Calculated properties

stannite GaZn2CuS4 by r²SCANh (remark: without LO-TO splitting) => highest optical phonon frequency at Γ 360 1/cm
rhombohedral Na7SbO6 (space group R3) by r²SCANh (remark: without LO-TO splitting) => highest optical phonon frequency at Γ 615 1/cm